Compound; Space group; Functional; Result
AlGePS; #156; r2SCAN+D3(BJ); hole mass (harmonic mean over directions) 0.456 m_e
GaInN6Sc4; #156; DFT-PBEsol; "hole mass (harmonic mean over directions) 0.487 m_e; shear modulus (Hill average) 133.0 GPa; Young's modulus (Hill average) 329.0 GPa; elastic constant C11 404.9 GPa; elastic constant C12 123.8 GPa"